DFT results

Task: estimate the r2SCAN0 result for F$_2$Sr (P$\bar{6}$2m).
Answer: net magnetic moment μ 0.00 Bohr magnetons per atom

Q: What does r2SCAN+rVV10 give for HgSeTe$_2$Tl$_4$ (Iba2)?
A: The net magnetic moment μ is 0.00 Bohr magnetons per atom.

Q: What does HSE give for BiO$_8$RbW$_2$ (P$\bar{3}$m1)?
A: The net magnetic moment μ is 0.00 Bohr magnetons per atom.

Task: estimate the r²SCAN result for CaNb$_2$O$_4$ (Pc).
Answer: net magnetic moment μ 0.00 Bohr magnetons per atom

Q: What does GGA-PBEsol give for Ag$_5$O$_6$Pb$_2$ (C2/m)?
A: The net magnetic moment μ is 0.00 Bohr magnetons per atom.

Q: What does r²SCAN give for Li$_4$MoO$_5$ (P$\bar{1}$)?
A: The net magnetic moment μ is 0.00 Bohr magnetons per atom.

Q: What does GGA-PBEsol give for Be$_3$CuNa$_2$P$_3$ (P6$_3$mc)?
A: The net magnetic moment μ is 0.00 Bohr magnetons per atom.

Q: What does rev-vdW-DF2 give for Cl$_4$GaHg (P$\bar{1}$)?
A: The net magnetic moment μ is 0.00 Bohr magnetons per atom.